Simulation summary

When orthorhombic GeMgN2 (#33) (for T = 300 K) is calculated with r²SCAN, the κph is 65 W/(m·K), the isotopically pure lattice thermal conductivity is 72 W/(m·K), the lattice thermal conductivity at a grain size of 100 nm is 22 W/(m·K), the lattice component of thermal diffusivity is 27 mm²/s, the CV is 2.41 MJ/(m³ K) and the heat-capacity-weighted anharmonic linewidth (% of frequency) is 0.41.

When MnB2O4 (C2/c) (at 600 K) is calculated with r2SCAN+U, the κph is 5.9 W/(m·K), the isotopically pure lattice thermal conductivity is 6.0 W/(m·K), the lattice thermal conductivity at a grain size of 100 nm is 5.1 W/(m·K), the lattice component of thermal diffusivity is 1.5 mm²/s, the CV is 4.04 MJ/(m³ K) and the heat-capacity-weighted anharmonic linewidth (% of frequency) is 2.9.